Relaxed structures from a DFT study of the gas-phase ligand exchange RuHCl(CO)3 + BH3 → RuH2(CO)3 + BH2Cl

They can include metastable forms and fragments. Learned potentials proposed many of the starting structures.

An intermediate (1 B, 3 C, 1 Cl, 4 H, 3 O and 1 Ru atoms, singlet), relaxed in ωB97X-D3(BJ):
13
pbc="F F F"
Ru 0.303 0.107 -0.38
C -1.098 -0.396 -1.648
O -1.925 -0.623 -2.388
C 1.686 -0.306 -1.626
O 2.509 -0.535 -2.378
C 1.561 0.958 0.854
O 2.262 1.509 1.551
Cl -0.058 -1.86 1.068
H 0.203 1.537 -1.046
B -1.205 -0.402 1.497
H -2.343 -0.682 1.248
H -0.962 0.657 0.67
H -0.933 0.036 2.578

The reactants' complex (1 B, 3 C, 1 Cl, 4 H, 3 O and 1 Ru atoms, singlet), relaxed in ωB97X-D3(BJ):
13
pbc="F F F"
Ru -0.276 -0.242 -0.475
C 1.039 0.396 -1.795
O 1.761 0.735 -2.594
C -0.516 1.466 0.292
O -0.734 2.514 0.681
C -1.743 -1.05 0.563
O -2.604 -1.539 1.105
Cl -0.333 -2.223 -1.755
H -1.39 0.329 -1.439
B 1.105 0.004 1.304
H 2.059 0.708 1.144
H 1.038 -1.046 0.582
H 0.596 -0.054 2.386
